tetragonal BrGe<sub>2</sub>La<sub>2</sub> (I4<sub>1</sub>/amd)
functional: r2SCAN+rVV10
atomic volume: 28.6 A^3/atom